Computed values

* hexagonal MgScAu6 (space group P-6m2), superlattice with 1/1 periodicity: MACE-MPA-0 (machine-learned potential) Θ_D (elastic) 185.3 K
* trigonal ordered KSn0.5Ge0.5Sb (space group P3m1), superlattice with 1/1 periodicity: PET-OMAD-S (machine-learned potential) Θ_D (elastic) 183.4 K
* monoclinic CdHg2Zn3S6 (space group Cm): MACE-MPA-0 (machine-learned potential) Θ_D (elastic) 234.9 K
* LiAgTa2O6 (space group R32), 1 + 1 superlattice: MACE-MPA-0 (machine-learned potential) Θ_D (elastic) 460.9 K
* orthorhombic ordered Cd0.25Mg0.25Zn0.5Se0.5S0.5 (space group Cmm2), superlattice with 1/1 periodicity: PET-MAD-S 1.6 (machine-learned potential) Θ_D (elastic) 271.9 K
* Ag2Cu2NiPdSn2 (space group Pm), 1 + 1 superlattice: PET-OMat-S (machine-learned potential) Θ_D (elastic) 218.7 K
* rhombohedral Pb3CdSe2S2 (space group R3m), superlattice with 2/2 periodicity: PET-OMat-S (machine-learned potential) Θ_D (elastic) 175.8 K
* orthorhombic Ti2TaVMo2 (space group Imm2), superlattice with 1/1 periodicity: PET-OMAD-S (machine-learned potential) Θ_D (elastic) 317.8 K
* monoclinic ZrNbN2 (space group C2/m): PET-OMAD-S (machine-learned potential) Θ_D (elastic) 625.4 K
* monoclinic ordered GeTe0.5S1.5 (space group C2): PET-MAD-S 1.6+D3(BJ) (machine-learned potential) Θ_D (elastic) 215.3 K
* monoclinic InGaNAs (space group Pm), superlattice with 1/1 periodicity: MACE-MPA-0 (machine-learned potential) Θ_D (elastic) 258.7 K
* Mg6SSe5 (space group Cm): PET-OMat-S (machine-learned potential) Θ_D (elastic) 254.1 K
* trigonal CoNiAsP (space group P3m1), superlattice with 1/1 periodicity: SevenNet-0 (machine-learned potential) Θ_D (elastic) 278.1 K
* monoclinic ordered Sn0.25Ge0.75Se0.5S0.5 (space group Pm), superlattice with 1/1 periodicity: PET-OMat-S (machine-learned potential) Θ_D (elastic) 231.4 K
* orthorhombic FeSeS (space group Pmn21): MACE-MPA-0 (machine-learned potential) Θ_D (elastic) 521.6 K
* Rh2SiGe (space group Pmc21), 1 + 1 superlattice: SevenNet-0 (machine-learned potential) Θ_D (elastic) 301.5 K